* Fe1 H6 Li4 (No. 229): r2SCAN theoretical density 1.58 g cm⁻³, formation energy with respect to competing phases 11 meV/atom, cohesive energy (E_coh) 2.66 eV/atom
* O5 Y2 Zr1 (No. 11): HSE06 calculated bandgap 5.75 eV
* Ba1 Be2 N2 (No. 127): r²SCAN+rVV10 V/N 13.3 Å3/atom
* K2Fe3As4 (Ibam): r2SCAN largest atomic magnetic moment 2.74 μB, magnetisation μ0M 0.00 T, E(lowest non-FM order) − E(FM) -245 meV per magnetic atom
* brannerite-type MnV2O6 (No. 12): DFT (HSE06) HSE06 band gap before the G0W0 quasiparticle correction 2.17 eV
* F6 Rb1 Ta1 (No. 132): r2SCAN magnetic moment 0.00 μB/atom
* Fe1 K1 S2 (No. 15): HSE06 magnetic moment 0.00 μB/atom
* BaNpO3 (Pnma): r2SCAN largest atomic magnetic moment 2.59 μB, magnetisation μ0M 0.00 T, E(lowest non-FM order) − E(FM) -6 meV per magnetic atom
* Cd2 Fe2 Mn5 S10 (No. 1): r²SCAN+rVV10 magnetic moment 0.00 μB/atom
* Bi1 Cs3 Sb6 (No. 161): r²SCAN+rVV10 theoretical density 4.82 g cm⁻³, formation energy with respect to competing phases 42 meV/atom, cohesive energy (E_coh) 2.53 eV/atom
* Ni8 V1 (No. 139): PBE magnetic moment 0.18 μB/atom
* NaMnO2 (Cmcm): r²SCAN+U+rVV10 calculated minimum direct band gap 2.19 eV
* Cu1 Ir2 Zr1 (No. 139): r2SCAN theoretical density 14.66 g cm⁻³, formation energy with respect to competing phases 149 meV/atom, cohesive energy (E_coh) 6.45 eV/atom, density of states at the Fermi level 0.64 per eV per atom
* Sc3PbO (Pm-3m): PBE magnetic moment 0.00 μB/atom
* B2 Fe1 Ta1 W1 (No. 65): r2SCAN formation energy from the elements -0.56 eV/atom
* KTlSeO3 (P-3): HSE06 calculated bandgap 3.48 eV